Tl3TaS4 (space group I-43m)
functional: the Bethe-Salpeter equation (on r²SCAN's bands)
binding energy of the lowest singlet exciton by the Bethe-Salpeter equation: 0.190 eV
height of the lowest singlet exciton above the lowest triplet: 112.1 meV

Br5 Cs2 Nb1 O1 (space group I4mm), gap: G0W0
functional: the Bethe-Salpeter equation (on r²SCAN's bands)
binding energy of the lowest singlet exciton by the Bethe-Salpeter equation: 1.347 eV
height of the first bright exciton above the lowest singlet: 562 meV
separation of the lowest singlet from the first that isn't dark: 0.000 meV
total oscillator strength of the first bright exciton: 0.58 per nm³
best-polarised oscillator strength of the first bright exciton: 0.9 per nm³
height of the lowest singlet exciton above the lowest triplet: 129.2 meV